Simulation summary

PBEsol run on Co₃Si (space group Pm3̄m, #221), neutral silicon vacancy (V(Si)), 32-site supercell (remark: doubtful) finished: net spin moment of the cell = 13.54 μB
r²SCAN+D3(BJ) run on Ga₂S₂Te (space group I4₁md, #109), molybdenum-on-gallium substitution (Mo(Ga)), on 1 of 16 sublattice sites (remark: doubtful: the run may have ended in a false, metastable or unconverged electronic or spin state) finished: net spin moment of the cell = 1 μB, largest spin moment on one atom = 0.676 μB
r²SCAN+D4 run on InGa₂TeSe₂ (space group P3m1, #156), neutral gallium vacancy (V(Ga)) (next to 1 In and 3 Se), 48-site supercell (remark: doubtful) finished: net spin moment of the cell = 0.931 μB
LDA run on CsAgZrF₆ (space group P312, #149), neutral fluorine interstitial (Fᵢ), 27-site supercell finished: net spin moment of the cell = 1 μB, largest spin moment on one atom = 0.524 μB